At the r²SCAN level, the Al-B pair (Al_Si–B_Si) in zinc-blende SiC (in its lowest form at each charge) (remark: the pair may not be bound; not checked against measurements) shows a relaxation volume (charge -2, Fermi level at the valence band top) of -2.1 Å³, a relaxation volume (charge -2, Fermi level at the conduction band bottom) of -1.2 Å³, a slope of the formation energy with tensile biaxial strain in the (001) plane (charge -2, Fermi level at the valence band top, minimum over orientations) of 35 meV/%, a slope of the formation energy with tensile biaxial strain in the (001) plane (charge -2, Fermi level at the valence band top, maximum over orientations) of 44 meV/%, a slope of the formation energy with tensile strain under uniaxial stress along [110] (charge -2, Fermi level at the valence band top, minimum over orientations) of 17 meV/% and a slope of the formation energy with tensile strain under uniaxial stress along [110] (charge -2, Fermi level at the valence band top, maximum over orientations) of 26 meV/%.
According to HSE, the Ge-O pair (Ge_Al–O_i) in alpha-Al2O3 in R-3c (in its lowest form at each charge) (remark: not checked against measurements) has a relaxation volume (charge -3, Fermi level at the valence band top) of 24.9 Å³, a relaxation volume (charge -3, Fermi level at the conduction band bottom) of 0.2 Å³, a slope of the formation energy with tensile biaxial strain in the (001) plane (charge -3, Fermi level at the valence band top) of -951 meV/%, a slope of the formation energy with tensile strain under uniaxial stress along [100] (charge -3, Fermi level at the valence band top, minimum over orientations) of -367 meV/% and a slope of the formation energy with tensile strain under uniaxial stress along [100] (charge -3, Fermi level at the valence band top, maximum over orientations) of -306 meV/%.
According to HSE, the Be-vacancy pair (Be_Ga–V_Ga) in wurtzite GaN (in its lowest form at each charge) (remark: the spin is unsure; not checked against measurements) has a relaxation volume (charge -1, Fermi level at the valence band top) of -3.4 Å³, a relaxation volume (charge -1, Fermi level at the conduction band bottom) of -9.5 Å³, a slope of the formation energy with tensile biaxial strain in the (001) plane (charge -1, Fermi level at the valence band top) of 76 meV/%, a slope of the formation energy with tensile strain under uniaxial stress along [100] (charge -1, Fermi level at the valence band top, minimum over orientations) of 7 meV/% and a slope of the formation energy with tensile strain under uniaxial stress along [100] (charge -1, Fermi level at the valence band top, maximum over orientations) of 40 meV/%.